Simulation summary

| Compound | Case | Functional | Remark | Log10 of the rate constant in s⁻¹ (once the molecule is beside the bond, 25 °C) | Log10 of the rate per bond in s⁻¹ (in equilibrium with the gas at 1 bar, 25 °C) |
|---|---|---|---|---|---|
| borophosphosilicate glass with a 3:2:14 molar ratio of boron to phosphorus to silicon (model composition Si₂₈B₆P₄O₇₅) | reaction Si-O + H2S → Si-SH + H-O of one molecule with one Si-O bond, at one 1.62 Å bond picked for a low transition state, with the attacked Si bonded to 4 O, and the leaving O to 2 Si at an angle of 144° to the bond | transition-state theory on r2SCAN+rVV10 | not checked against measurements; the glass is a bond-switching model; may be several orders of magnitude too high; no tunnelling or back reaction | -11.5 | -14.2 |